1. tetragonal Ba2ZrTiO6 (space group P4/mmm): PW91 computed minimum direct band gap 2.304 eV
2. orthorhombic PbPd2O3 (space group Cmmm), pressure: 4 GPa: PBEsol electronic DOS in a window of about ±0.2 eV centered on the Fermi energy 0.647 states/eV per atom
3. monoclinic Pb8S3Se5 (space group Pm), (001)-plane biaxial strain: +1.6%, cell clamped out of plane: mBJ (remark: doubtful) electron effective mass m* 0.20 m_e
4. alpha-tungsten(VI) oxide (space group P4/nmm), +1.5% (001) biaxial strain: HSE06@PBE computed band-gap energy 2.15 eV; vs experiment: unstrained WO3 (monoclinic, P21/c): band gap 2.8 eV